With r2SCAN+rVV10, we obtain for a (0001)-oriented surface of Rh$_3$TlSnS$_2$ (R$\bar{3}$m, No. 166) a surface energy per unit area of 0.9 J/m².

With r²SCAN, we obtain for the (13-1) surface of Ti5TaC3 (C2/m) a surface energy per unit area of 2.1 J/m².

With r2SCAN+rVV10, we obtain for a (201)-oriented surface of BiIn$_3$Te$_3$ (Cm, No. 8) a surface energy per unit area of 0.5 J/m².

Calculations on a (0001)-oriented surface of AlGeTe$_3$ (P$\bar{3}$1m, No. 162) with r²SCAN yield a surface energy per unit area of 0.0 J/m².

With r²SCAN, we obtain for a (10$\bar{1}$0)-oriented surface of SrLaPt$_8$B$_2$ (P6/mmm, No. 191) a surface energy per unit area of 1.5 J/m².

With r2SCAN+rVV10, we obtain for a (010)-oriented surface of Tl$_2$Pb$_2$Te$_3$ (C2/c, No. 15) a surface energy per unit area of 0.3 J/m².

Calculations on a (11$\bar{1}$)-oriented surface of Ba$_2$SnSb$_3$ (Pm, No. 6) with r2SCAN+rVV10 yield a surface energy per unit area of 0.5 J/m².

Calculations on a (112)-oriented surface of Ti$_6$ON$_2$ (Pnnm, No. 58) with r2SCAN+rVV10 yield a surface energy per unit area of 2.7 J/m².

Calculations on the (211) surface of Y4IrCu3 (Im-3m) with r²SCAN yield a surface energy per unit area of 1.3 J/m².

With r²SCAN, we obtain for a (10$\bar{2}$)-oriented surface of SnTe$_5$ (P2/m, No. 10) (remark: perhaps lowered by a distortion) a surface energy per unit area of 0.1 J/m².

With r2SCAN+rVV10, we obtain for a (210)-oriented surface of SiAs$_4$Te$_8$ (F$\bar{4}$3m, No. 216) a surface energy per unit area of 0.3 J/m².

With r²SCAN, we obtain for a (51$\bar{2}$)-oriented surface of AgZnGaTe$_3$ (Cm, No. 8) a surface energy per unit area of 0.3 J/m².

Calculations on a (001)-oriented surface of Ba$_2$Pd (Pnma, No. 62) with r²SCAN yield a surface energy per unit area of 0.1 J/m².

Calculations on trigonal ErPd3Zn2 (01-11) (P-3m1) with r²SCAN yield a surface energy per unit area of 1.3 J/m².

With r²SCAN, we obtain for a (001)-oriented surface of AgMg$_2$GaTe$_4$ (I$\bar{4}$, No. 82) a surface energy per unit area of 0.4 J/m².

Calculations on a (130)-oriented surface of Li$_2$PbO$_3$ (C2/c, No. 15) with r²SCAN yield a surface energy per unit area of 1.0 J/m².

Calculations on a (51$\bar{2}$)-oriented surface of CuCdAlTe$_3$ (Cm, No. 8) with r2SCAN+rVV10 yield a surface energy per unit area of 0.5 J/m².

Calculations on a (0001)-oriented surface of MgHfO$_3$ (R$\bar{3}$, No. 148) with r2SCAN+rVV10 yield a surface energy per unit area of 1.3 J/m².

With r2SCAN+U, we obtain for a (100)-oriented surface of CuNi$_7$Ta$_{16}$O$_{48}$ (P$\bar{1}$, No. 2) (remark: may be polar) a surface energy per unit area of 1.5 J/m².

With r²SCAN, we obtain for a ($\bar{1}$12)-oriented surface of TiGe$_4$O$_{10}$ (P$\bar{1}$, No. 2) a surface energy per unit area of 1.1 J/m².

With r2SCAN+rVV10, we obtain for the (112) surface of Pt2Si (I4/mmm) a surface energy per unit area of 1.8 J/m².

Calculations on a (001)-oriented surface of LuB$_4$ (P4/mbm, No. 127) with r2SCAN+rVV10 yield a surface energy per unit area of 2.6 J/m².

With r²SCAN, we obtain for the (0001) surface of Cu3Ga (P63/mmc) a surface energy per unit area of 1.3 J/m².

With r2SCAN+rVV10, we obtain for a (201)-oriented surface of LaNiSb$_2$ (P4/nmm, No. 129) (non-spin-polarized) (remark: perhaps lowered by a distortion) a surface energy per unit area of 1.0 J/m².